Computed values

We ran DFT-r2SCAN on an O atom (bonded to 1 In, 1 Ga and 1 Zn; 3.90 Å from the defect) at interstitial H (charge -1; as a hydroxyl; nearest metals Zn at 2.6 Å, In at 2.6 Å, In at 2.7 Å, Ga at 3.0 Å and In at 3.4 Å) in amorphous InGaZnO4 cooled from the melt at 270 K/ps (remark: not checked against measurements; a learned potential made the glass; metals trap two of the electrons, and in HSE06 such forms are almost never as stable as charge +1; without the cell's charged background, about 0.2 eV higher per unit of positive charge; with the core hole its sign may differ) and found that its initial-state chemical shift of the O 1s binding energy from its mean in the defect-free film is -0.18 eV and its ΔEB(O 1s, initial state) with respect to the same site in the defect-free cell is 0.19 eV.